DFT results

SiO2(001) (P41212)/rhombohedral InSe(0001) stack
functional: r2SCAN+rVV10
work of separation: 0.645 J/m²
shortest distance across: 2.09 Å
interface dipole: 2.40 eV

MgO(100)/KN3(001) stack
functional: r2SCAN+rVV10
work of separation: 0.297 J/m²
shortest distance across: 2.66 Å
interface dipole: 0.250 eV